pentatitanium trisilicide (Ti₅Si₃) in P6₃/mcm, La diffusion via vacancies, replacing titanium, with a titanium-site vacancy as its partner by DFT (r2SCAN) => magnetic moment of La in the lowest-energy state 0 μ_B, ground-state relaxation volume 10.7 Å^3, minimum La-Ti distance in the ground state 2.67 Å, minimum La-Si distance in the ground state 2.72 Å